Q: What does optB86b-vdW on r2SCAN geometries give for tungsten diffusion by exchange with a vacancy in MoP [#187] (substituting for Mo, as a complex with a vacant Mo site) (remark: not checked against measurements; a structure wasn't relaxed in its final electronic state; activation energies built on it missed their lab check)?
A: The migration barrier (within the (001) plane) is 4.33 eV, the upper bound on the migration barrier (in all three dimensions) is 5.64 eV and the top of the highest hop in which the guest moves (above the lowest guest-vacancy pair) is 4.33 eV.

Task: estimate the RPBE on r2SCAN geometries result for tungsten diffusion by exchange with a vacancy in NiSi$_2$ [#225] (substituting for Ni, as a complex with a vacant Ni site) (remark: not checked against measurements; activation energies built on it missed their lab check).
Answer: migration barrier (in all three dimensions) 3.00 eV and top of the highest hop in which the guest moves (above the lowest guest-vacancy pair) 3.00 eV

Q: What does r²SCAN give for diffusion of interstitial lithium in NV$_2$ [#162] (remark: not checked against measurements)?
A: The migration barrier (in all three dimensions) is 0.98 eV and the solution energy at the highest saddle (against bulk Li) is 4.82 eV.

Q: What does RPBE on r2SCAN geometries give for Cd migration by the interstitial mechanism in NiSi [Pnma] (axes b < a < c) (remark: not checked against measurements)?
A: The migration barrier (along [010]) is 1.96 eV, the migration barrier (in all three dimensions) is 2.32 eV and the solution energy at the highest saddle (against bulk Cd) is 5.33 eV.

Task: estimate the PBEsol on r2SCAN geometries result for osmium diffusion by exchange with a vacancy in NTa [#187] (substituting for N, as a complex with a vacant N site) (remark: not checked against measurements; activation energies built on it missed their lab check).
Answer: migration barrier (within the (001) plane) 3.72 eV, upper bound on the migration barrier (in all three dimensions) 4.71 eV and top of the highest hop in which the guest moves (above the lowest guest-vacancy pair) 1.88 eV

Task: estimate the r²SCAN result for diffusion of the pair of substitutional Ge and a vacancy on Al sites along the coincidence interface of Al3Sc(111) with O-terminated α-quartz SiO2(0001) (3:4 coincidence cell, rotation angle 30°, SiO$_2$ strained by 1.7% and 1.7%) (remark: this method missed its lab check; an idealized interface; a lower structure may exist).
Answer: migration barrier (along [10-1]) 2.51 eV, migration barrier (along [-12-1]) 2.51 eV, migration barrier in the easiest direction minus the bulk's 1.29 eV and migration barrier in the easiest direction minus the bulk's, plus the segregation energy -0.91 eV

Task: estimate the HSE06 result for the chlorine–vacancy pair moving on the oxygen sublattice in θ-Al$_2$O$_3$ (path: the lowest for long-range travel along one line, charge +1) (remark: not checked against measurements).
Answer: migration barrier 4.53 eV

Q: What does RPBE on r2SCAN geometries give for tungsten diffusion by exchange with a vacancy in SiTi [#62] (substituting for Ti, with an Ti vacancy partner, cell setting b < c < a) (remark: not checked against measurements; activation energies built on it missed their lab check)?
A: The migration barrier (along [010]) is 3.79 eV, the upper bound on the migration barrier (in all three dimensions) is 3.97 eV and the top of the highest hop in which the guest moves (above the lowest guest-vacancy pair) is 3.79 eV.

Q: What does r²SCAN give for diffusion of the pair of substitutional Al and a vacancy on Si sites in bulk fluorite CoSi2 (remark: not checked against measurements)?
A: The migration barrier is 2.02 eV.

Q: What does RPBE on r2SCAN geometries give for Na migration by the vacancy mechanism in RhAl [Pm-3m] (on Rh's site, paired with a vacancy of Rh) (remark: not checked against measurements; an upper bound; activation energies built on it missed their lab check)?
A: The migration barrier (in all three dimensions) is 3.14 eV and the top of the highest hop in which the guest moves (above the lowest guest-vacancy pair) is 1.44 eV.

Task: estimate the HSE06 result for Sb migration by the interstitial mechanism in cubic BAs [F-43m] (path: the lowest for long-range travel, charge +1) (remark: not checked against measurements).
Answer: migration barrier 3.19 eV, migration volume (positive if pressure raises the barrier) -2.9 Å³, slope of the migration barrier with tensile biaxial strain in the (001) plane (minimum over orientations) -30 meV/%, slope of the migration barrier with tensile biaxial strain in the (001) plane (maximum over orientations) 140 meV/%, slope of the migration barrier with tensile strain under uniaxial stress along [110] (minimum over orientations) -112 meV/% and slope of the migration barrier with tensile strain under uniaxial stress along [110] (maximum over orientations) 135 meV/%

Task: estimate the r²SCAN result for gold diffusion by exchange with a vacancy in Re [#194] (substituting for Re, as a complex with a vacant Re site) (remark: not checked against measurements).
Answer: migration barrier (within the (001) plane) 1.91 eV, upper bound on the migration barrier (in all three dimensions) 2.12 eV, top of the highest hop in which the guest moves (above the lowest guest-vacancy pair) 1.79 eV and solute-vacancy binding energy (positive if they attract) 0.25 eV

Task: estimate the RPBE on r2SCAN geometries result for chromium diffusion by exchange with a vacancy in CZr [#225] (substituting for Zr, as a complex with a vacant Zr site) (remark: not checked against measurements; a lower path may be missing; activation energies built on it missed their lab check).
Answer: migration barrier (in all three dimensions) 4.93 eV and top of the highest hop in which the guest moves (above the lowest guest-vacancy pair) 4.77 eV

Q: What does PBEsol on r2SCAN geometries give for diffusion of interstitial manganese in N$_3$Ta$_4$ [#139] (vacancy-ordered rock-salt structure) (remark: not checked against measurements; a lower path may be missing)?
A: The migration barrier (in all three dimensions) is 2.62 eV and the solution energy at the highest saddle (against bulk Mn) is 7.17 eV.

Q: What does RPBE on r2SCAN geometries give for W migration by the interstitial mechanism in HfC [Fm-3m] (remark: not checked against measurements)?
A: The migration barrier (in all three dimensions) is 1.14 eV and the solution energy at the highest saddle (against bulk W) is 10.79 eV.

Q: What does optB86b-vdW on r2SCAN geometries give for iridium diffusion by exchange with a vacancy in Ni$_2$Si [#62] (Ni-site species + V_Ni pair, cell setting with b < a < c) (remark: not checked against measurements; activation energies built on it missed their lab check)?
A: The migration barrier (along [010]) is 1.35 eV, the upper bound on the migration barrier (within the (100) plane) is 1.93 eV, the upper bound on the migration barrier (in all three dimensions) is 2.12 eV and the top of the highest hop in which the guest moves (above the lowest guest-vacancy pair) is 1.35 eV.

Q: What does PBEsol give for the indium–vacancy pair moving on the platinum sublattice in face-centered cubic Pt (path: the lowest for long-range travel)?
A: The migration barrier is 1.38 eV.

Q: What does PBEsol on r2SCAN geometries give for Cr migration by the vacancy mechanism in ScAl [Pm-3m] (on Sc's site, paired with a vacancy of Sc) (remark: not checked against measurements; the whole cell distorts, so it may depend on the cell's size; an upper bound; activation energies built on it missed their lab check)?
A: The migration barrier (in all three dimensions) is 1.64 eV and the top of the highest hop in which the guest moves (above the lowest guest-vacancy pair) is 1.56 eV.

Task: estimate the optB86b-vdW on r2SCAN geometries result for diffusion of interstitial ruthenium in Si$_2$Ti [#63] (lattice constants a < c < b) (remark: not checked against measurements).
Answer: migration barrier (along [100]) 3.20 eV, upper bound on the migration barrier (within the (010) plane) 3.30 eV, upper bound on the migration barrier (in all three dimensions) 4.25 eV and solution energy at the highest saddle (against bulk Ru) 4.19 eV

Task: estimate the optB86b-vdW on r2SCAN geometries result for Nb migration by the vacancy mechanism in Hf [P63/mmc] (on Hf's site, paired with a vacancy of Hf) (remark: not checked against measurements).
Answer: migration barrier (within the (001) plane) 0.74 eV, upper bound on the migration barrier (in all three dimensions) 0.81 eV, top of the highest hop in which the guest moves (above the lowest guest-vacancy pair) 0.74 eV and solute-vacancy binding energy (positive if they attract) 0.09 eV

Task: estimate the optB86b-vdW on r2SCAN geometries result for diffusion of interstitial iridium in N$_6$Ta$_5$ [#193] (remark: not checked against measurements; may be a little too low, as the path may rely on the cell's periodic images).
Answer: migration barrier (within the (001) plane) 2.95 eV, upper bound on the migration barrier (in all three dimensions) 4.07 eV and solution energy at the highest saddle (against bulk Ir) 8.38 eV

Task: estimate the HSE06 result for diffusion of interstitial hydrogen in cubic O$_3$Sc$_2$ [#206] (path: the lowest for long-range travel, charge -1) (remark: not checked against measurements).
Answer: migration barrier 1.54 eV

Task: estimate the optB86b-vdW on r2SCAN geometries result for diffusion of interstitial niobium in CW$_2$ [#162] (remark: not checked against measurements).
Answer: migration barrier (along [001]) 1.61 eV, migration barrier (in all three dimensions) 1.64 eV, solution energy at the highest saddle (against bulk Nb) 6.77 eV, energy of the true interstitial above the lowest form, where it takes a host atom's site 0.51 eV and migration barrier as a true interstitial, never resting on a host atom's site 1.13 eV

Task: estimate the PBEsol result for diffusion of the Rh self-interstitial along the coincidence interface of RhAl(110) with O-terminated α-quartz SiO2(0001) (10:6 coincidence cell, rotation angle 0°, SiO$_2$ strained by 0.9% and -1.1%) (remark: the same calculation in r2SCAN missed its lab check; an idealized interface; metastable, as the host can rebuild around the defect; not relaxed in its magnetic state).
Answer: migration barrier (along [1-10]) 2.72 eV, migration barrier in the easiest direction minus the bulk's 2.18 eV and migration barrier in the easiest direction minus the bulk's, plus the segregation energy -3.81 eV